DFT results

compound; system; functional; result
second transition state in the aqueous cleavage of the Ga-N bond of Ga(OH)2(H2O)-NHGa(OH)2(H2O) (a cluster model of GaN) by H2O2 (keeping its O-O bond); "3 further explicit waters, etchant at 1 mol/L, a path on which the metal first binds the new group; at this point: Ga-N breaks"; ωB97M-V/SMD//B3LYP-D4; "Wiberg index of the scissile Ga–N bond to the leaving group 0.11; central Ga atomic charge (IAO) 1.34 e; IAO atomic charge on the departing N atom -0.99 e"
first transition state in the aqueous cleavage of the Ga-N bond of Ga(OH)2(H2O)-NHGa(OH)2(H2O) (a cluster model of GaN) by acetic acid; "3 further explicit waters, etchant at 1 mol/L, a path on which the metal first binds the new group; at this point: Ga-O forms and H transfer"; ωB97M-V/SMD//B3LYP-D4; "Wiberg index of the scissile Ga–N bond to the leaving group 0.53; central Ga atomic charge (IAO) 1.30 e; IAO atomic charge on the departing N atom -0.95 e; WBI(Ga–O, forming) 0.21"